crystal	symmetry	method	longest Ge–neighbour distance in the first coordination sphere [Å]
Ca2Pd2Ge	Fdd2	PBEsol	2.511